crystal & theory & electronic density of states near the Fermi level (within about 0.4 eV) [states/eV per atom] \\
\hline
L1₀-ordered AgAu & DFT-LDA & 0.279 \\